## Ni [No. 225], Ag impurity on the (111) surface, substitutional Ag in the topmost Ni layer midway between close-packed steps (type B, triangular microfacet), Ag–Ag spacing 7.3 Å in the step direction, unreconstructed vicinal (332) with 11.3 Å terraces
RPBE on rescaled PBEsol geometries results
magnetic moment of Ag: 0.0 μB